First-principles data

With PBEsol, we obtain for chalcopyrite ZnGeAs2 (space group I-42d) a formation energy of -0.13 eV atom⁻¹. As measured, it has a formation enthalpy of -73.2 kJ/mol.
With r²SCAN, we obtain for NaTaO<sub>3</sub> (space group R-3) a density of 6.525 g/cm^3, an average nearest-neighbor distance of 2.002 Å, a unit-cell edge length a of 5.335 Å, a cell length c of 15.61 Å and a ⟨d<sub>NN</sub>⟩ (Na site, 6-fold coordination) of 2.410 Å. In experiments on NaTaO3 (perovskite type, Pnma), the density is 7.119 g/cm³ (X-ray cell volume).